First-principles data

Crystal	Symmetry	Case	Method	Remark	Result
Ga2AlN2As	P3m1	cadmium incorporated on the aluminum sublattice (3-fold site), 1 in 6	r²SCAN	-	density of electronic states g(E) within roughly 0.4 eV on either side of the Fermi level 0.071 states/eV per atom
CaAu3Al7	R-3c	-	r²SCAN	-	density of electronic states g(E) within roughly 0.4 eV on either side of the Fermi level 0.330 states/eV per atom
NdRu4Sb12	Im-3	Pd substituting for Ru, 25% Pd	r²SCAN	-	density of electronic states g(E) within roughly 0.4 eV on either side of the Fermi level 0.365 states/eV per atom; spin polarisation in the vicinity of the Fermi level 60.95 %; total magnetic moment per cell 3.922 μB; largest local spin magnetic moment μ_spin 3.736 μB
fct CoPt	-	molybdenum incorporated on the platinum sublattice, 1 in 16	r²SCAN	doubtful	density of electronic states g(E) within roughly 0.4 eV on either side of the Fermi level 0.891 states/eV per atom; spin polarisation in the vicinity of the Fermi level -54.28 %; total magnetic moment per cell 35.93 μB; largest local spin magnetic moment μ_spin 2.143 μB
ZrTi2AgN	P4/mmm	-	GGA-PBEsol	-	density of electronic states g(E) within roughly 0.4 eV on either side of the Fermi level 0.795 states/eV per atom; Voigt–Reuss–Hill shear modulus 88.33 GPa; E_VRH 226.3 GPa; c11 313.9 GPa; c12 110.9 GPa; c13 88.27 GPa
Ca3Pd2Ag	P4/mmm	neutral missing silver atom, 24-atom cell	r²SCAN	-	density of electronic states g(E) within roughly 0.4 eV on either side of the Fermi level 0.385 states/eV per atom
LiRuO3	C2/m	neutral missing oxygen atom (site 1 of 2), 30-atom cell	r²SCAN	-	density of electronic states g(E) within roughly 0.4 eV on either side of the Fermi level 0.497 states/eV per atom
ordered NbAs0.375P0.625	Cmm2	neutral missing phosphorus atom (site 2 of 3), 32-atom cell	HSE06	-	density of electronic states g(E) within roughly 0.4 eV on either side of the Fermi level 0.254 states/eV per atom
TaNbCN	P3m1	lead incorporated on the tantalum sublattice (next to 6 C), 1 in 12	EV93	-	density of electronic states g(E) within roughly 0.4 eV on either side of the Fermi level 0.370 states/eV per atom
Hf3Nb3Pd4Al6	Amm2	-	r²SCAN	-	density of electronic states g(E) within roughly 0.4 eV on either side of the Fermi level 0.536 states/eV per atom; mixing energy relative to Hf3Pd2Al3 and Nb3Pd2Al3 in the P-62m structure 16.30 meV atom⁻¹
Hf2Ti3Nb3C4	P3m1	-	HSE06	-	density of electronic states g(E) within roughly 0.4 eV on either side of the Fermi level 0.513 states/eV per atom
La2Sc	R32	potassium incorporated on the lanthanum sublattice (next to 6 La and 6 Sc), 1 in 16	HSE06	-	density of electronic states g(E) within roughly 0.4 eV on either side of the Fermi level 1.240 states/eV per atom
Co2AlSi2	P-3m1	copper incorporated on the cobalt sublattice, 1 in 12	AM05	-	density of electronic states g(E) within roughly 0.4 eV on either side of the Fermi level 0.275 states/eV per atom
Cd2SnSiAs4	I-42m	Ag substituting for Cd, 1 in 8	r²SCAN	-	density of electronic states g(E) within roughly 0.4 eV on either side of the Fermi level 0.192 states/eV per atom
Cu3AsS4	P-43m	neutral chlorine interstitial, 32-atom cell	HSE06	-	density of electronic states g(E) within roughly 0.4 eV on either side of the Fermi level 0.190 states/eV per atom
Sr2PtPd3Si4	C222	-	HSE06	-	density of electronic states g(E) within roughly 0.4 eV on either side of the Fermi level 0.381 states/eV per atom
Li2AuSn2	Fddd	platinum incorporated on the gold sublattice, 1 in 6	r²SCAN	-	density of electronic states g(E) within roughly 0.4 eV on either side of the Fermi level 0.268 states/eV per atom
Y8Si5As	I-4	neutral arsenic on the silicon site (site 1 of 2), 28-atom cell	r2SCAN+rVV10	-	density of electronic states g(E) within roughly 0.4 eV on either side of the Fermi level 0.617 states/eV per atom
MgPt2Pd8	P-1	-	HSE06	-	density of electronic states g(E) within roughly 0.4 eV on either side of the Fermi level 0.913 states/eV per atom
Ba2VS4	P21/m	chromium incorporated on the vanadium sublattice, 1 in 4	GGA-PBEsol	-	density of electronic states g(E) within roughly 0.4 eV on either side of the Fermi level 0.397 states/eV per atom; spin polarisation in the vicinity of the Fermi level 84.25 %; total magnetic moment per cell 5 μB; largest local spin magnetic moment μ_spin 1.934 μB
TaTiCo4Al10	C2/m	-	LDA	-	density of electronic states g(E) within roughly 0.4 eV on either side of the Fermi level 0.644 states/eV per atom
Ta8Ge5	R-3m	silicon incorporated on the germanium sublattice (12-fold site), 1 in 10	GGA-PBEsol	-	density of electronic states g(E) within roughly 0.4 eV on either side of the Fermi level 0.596 states/eV per atom
Ag3Al5	P2/m	neutral silver on the aluminum site (next to 3 Ag and 9 Al), 32-atom cell	rev-vdW-DF2	-	density of electronic states g(E) within roughly 0.4 eV on either side of the Fermi level 0.315 states/eV per atom
MAX-phase Ta2GaC	-	lithium incorporated on the gallium sublattice, 1 in 8	SOGGA11	-	density of electronic states g(E) within roughly 0.4 eV on either side of the Fermi level 0.351 states/eV per atom
Hf2Cr3Si	P63/mmc	-	MS0	-	density of electronic states g(E) within roughly 0.4 eV on either side of the Fermi level 0.844 states/eV per atom
Pt3TeSSe4	P3m1	Bi substituting for Se (site 4 of 4), 1 in 16	rVV10	-	density of electronic states g(E) within roughly 0.4 eV on either side of the Fermi level 0.331 states/eV per atom
IrAl5	I4/mcm	-	rev-vdW-DF2	-	density of electronic states g(E) within roughly 0.4 eV on either side of the Fermi level 0.309 states/eV per atom
RuWNiCuAl4	Fmm2	-	HISS+SOC	-	density of electronic states g(E) within roughly 0.4 eV on either side of the Fermi level 0.232 states/eV per atom
HfTa2NbC4	Pmm2	neutral Hf vacancy, 32-atom cell	SOGGA	-	density of electronic states g(E) within roughly 0.4 eV on either side of the Fermi level 0.282 states/eV per atom
Pt3TeS2Se3	P3m1	neutral interstitial selenium, 36-atom cell	rVV10	-	density of electronic states g(E) within roughly 0.4 eV on either side of the Fermi level 0.287 states/eV per atom
ZrTaSnTe6	P1	-	rVV10	-	density of electronic states g(E) within roughly 0.4 eV on either side of the Fermi level 0.471 states/eV per atom
CrFe2Al	P4/mmm	neutral missing aluminum atom, 32-atom cell	GGA-PBEsol	-	density of electronic states g(E) within roughly 0.4 eV on either side of the Fermi level 1.081 states/eV per atom; total magnetic moment per cell 0.001 μB; largest local spin magnetic moment μ_spin 0.000 μB